A Mo interstitial defect (Mo_i) in α-Al2O3 (charge 0) was studied in r²SCAN, where its O Bader charge (mean of 6 atoms, 2.2 Å from defect centre) equals -1.65 e, its Al Bader charge (mean of 2 atoms, 2.2 Å from defect centre) equals 2.42 e, its Al Bader charge (mean of 6 atoms, 2.8 Å from defect centre) equals 2.51 e, its Bader charge of one O atom 3.3 Å from the defect center equals -1.67 e, its O Bader charge (mean of 6 atoms, 3.6 Å from defect centre) equals -1.67 e and its Al Bader charge (mean of 2 atoms, 4.7 Å from defect centre) equals 2.50 e.

A surface O atom (bonded to Si; accepting an H bond from N, accepting 2 H bonds from O; level with the adsorbate-free surface's top heavy atom) beside reacted N,N'-diisopropyl-N'',N''-dimethylguanidine (turned into C9H22N3 (with H from the slab, with no bond to the surface)) on silanol-terminated SiO2 (α-cristobalite, (101) face) with 4.9 single ≡Si–OH sites per nm² (coverage 0.61 per nm²) was studied in r²SCAN on r²SCAN+rVV10 geometries (remark: other products may be lower), where its ground-state q_Bader(O) equals -1.54 e and its Bader charge on O in the core-hole state, including the charge of the hole equals -0.86 e.

Within r²SCAN on r²SCAN+rVV10 geometries, a surface O atom (bonded to 2 H and Zr; donating an H bond to O; level with the surface's top heavy atom; one of 3 alike) of hydroxylated m-ZrO2(-111) surface with terminal OH, bridging OH and H2O coverages of 2.3, 2.3 and 2.3 nm⁻² is found to have a ground-state q_Bader(O) of -1.33 e and a Bader charge on O in the core-hole state, including the charge of the hole of -0.89 e.

A surface O atom (bonded to 2 Hf, and to Hf of the adsorbate; 0.7 Å below the adsorbate-free surface's top heavy atom) beside the adsorbed product of the step O-H* + O-HfBr3* → (O)2HfBr2* + HBr (earlier: HfBr4 binds at O-H and loses Br as HBr) on hydroxylated m-HfO2(-111) with terminal and bridging OH coverages of 2.3 and 2.3 nm⁻² (coverage 0.76 per nm²) was studied in r²SCAN on r²SCAN+rVV10 geometries (remark: the product may have lower forms), where its ground-state q_Bader(O) equals -1.29 e and its Bader charge on O in the core-hole state, including the charge of the hole equals -0.78 e.

An O atom (bonded to C and Si, and to Ru of the surface) of intact adsorbed Si(OEt)4 on bare RuAl(110) (coverage 1.00 per nm²) was studied in r²SCAN on r²SCAN+rVV10 geometries (remark: at best metastable, as a reacted form is lower), where its ground-state q_Bader(O) equals -1.33 e, its Bader charge on O in the core-hole state, including the charge of the hole equals -0.81 e and its gain in QTAIM electron population of the adsorbate due to the core hole (exaggerates the charge transfer) equals 0.58.

Within r²SCAN on r²SCAN+rVV10 geometries, an O atom (bonded to C, and to 2 Mo of the surface) of intact adsorbed tricarbonyl(2,3-dimethylbutadiene)ruthenium on Mo(110), with half a layer of O in threefold hollows (2×1) (coverage 0.89 per nm²) (remark: at best metastable, as a reacted form is lower) is found to have a ground-state q_Bader(O) of -1.13 e, a Bader charge on O in the core-hole state, including the charge of the hole of -0.75 e and a gain in QTAIM electron population of the adsorbate due to the core hole (exaggerates the charge transfer) of 0.82.

Within r²SCAN, the F-Li pair (F_O–Li_Zn) in InGaZnO4 [P2/m] (Ga and Zn ordered in rows, charge 0, on the O site with 1 Zn at 1.98 Å and 3 In at 2.15 to 2.17 Å) is found to have an O Bader charge (mean of 2 atoms, 3.7 Å from defect centre) of -1.29 e, a Bader charge of one Ga atom 3.8 Å from the defect center of 1.93 e, a Bader charge of one Ga atom 3.9 Å from the defect center of 1.93 e and a Bader charge of one Zn atom 3.9 Å from the defect center of 1.33 e.

Within r²SCAN, S incorporated on the O sublattice (S_O) in ordered Hf0.5Zr0.5O2 [Pc] (polar orthorhombic phase, Hf and Zr in alternate (001) planes, charge 0, on the O site with 2 Hf at 2.04 to 2.14 Å and 1 Zr at 2.17 Å) is found to have a Bader charge of one O atom 4.3 Å from the defect center of -1.32 e.

Within r²SCAN on r²SCAN+rVV10 geometries, an O atom (bonded to C, and to W of the surface; accepting an H bond from O) of intact adsorbed hexafluoroacetylacetone (enol) on bare W(110) (coverage 0.88 per nm²) is found to have a ground-state q_Bader(O) of -1.13 e, a Bader charge on O in the core-hole state, including the charge of the hole of -0.72 e and a gain in QTAIM electron population of the adsorbate due to the core hole (exaggerates the charge transfer) of 0.66.

Within r²SCAN, the Li-Mg pair (Li_Zn–Mg_Zn) in wurtzite ZnO (charge -1) is found to have a Bader charge of one O atom 1.2 Å from the defect center of -1.39 e, a Bader charge of one O atom 2.1 Å from the defect center of -1.30 e, an O Bader charge (mean of 2 atoms, 2.6 Å from defect centre) of -1.36 e, a Zn Bader charge (mean of 2 atoms, 2.7 Å from defect centre) of 1.26 e, a Zn Bader charge (mean of 2 atoms, 2.8 Å from defect centre) of 1.26 e and an O Bader charge (mean of 2 atoms, 3.1 Å from defect centre) of -1.29 e.

Within r²SCAN, the Mg-Ga pair (Mg_Ga–Ga_i) in beta-Ga2O3 (charge +2, on the Ga site with 4 O at 1.84 to 1.87 Å and the Ga site with 6 O at 1.94 to 2.07 Å) is found to have a Bader charge of one O atom 0.9 Å from the defect center of -1.33 e, a Bader charge of one Ga atom 1.1 Å from the defect center of 1.83 e, a Bader charge of one Ga atom 2.0 Å from the defect center of 1.94 e, an average Bader charge of 2 O atoms 2.4 Å from the defect center (lower-valued of 2 types at that distance) of -1.33 e, a net Bader charge of one oxygen atom located 2.4 Å from the center of the defect, for the higher-valued of 2 kinds of site there of -1.27 e and an O Bader charge (mean of 2 atoms, 2.7 Å from defect centre) of -1.29 e.

The Al-H pair (Al_Ge–H_i) in rutile GeO2 (charge 0) was studied in r²SCAN, where its net Bader charge of one oxygen atom located 2.6 Å from the center of the defect, for the higher-valued of 2 kinds of site there equals -1.30 e, its Bader charge of one O atom 2.7 Å from the defect center equals -1.29 e, its Ge Bader charge (mean of 2 atoms, 2.8 Å from defect centre) equals 2.57 e, its Bader charge on a single O atom at 2.9 Å from the defect centre, the lower of 2 distinct values there equals -1.40 e, its net Bader charge of one oxygen atom located 2.9 Å from the center of the defect, for the higher-valued of 2 kinds of site there equals -1.30 e and its Bader charge of one O atom 3.4 Å from the defect center equals -1.29 e.

The P-O pair (P_Si–O_i) in 4H-SiC [P63mc] (4H polytype, charge +1, on the Si site with 4 C at 1.88 to 1.89 Å and the C site with 4 Si at 1.88 to 1.90 Å, atom: O with 1 C at 1.40 Å and 2 Si at 1.61 to 2.01 Å, part of the defect) was studied in r²SCAN, where its O Bader charge q (ground state) equals -1.47 e.